{"formula": "Al2N4SiZn", "sg": "I-42m, No. 121", "xc": "DFT (PBEsol)", "formation energy per atom [eV per atom]": -1.18}
{"formula": "Br4I2Rb2Ti", "sg": "C2/m, No. 12", "xc": "hybrid DFT (HSE06)", "remark": "doubtful", "harmonic mean of the directional hole effective masses [m_e]": 1.954}
{"formula": "Ni4RuTa", "sg": "F-43m, No. 216", "xc": "MACE-MPA-0 (machine-learned potential)", "remark": "without LO-TO splitting", "ω_max(Γ) [1/cm]": 380}
{"formula": "Bi3Sn", "sg": "Pmm2, No. 25", "xc": "WC", "remark": "doubtful", "Fermi-surface average of vF [10⁵ m/s]": 6.336}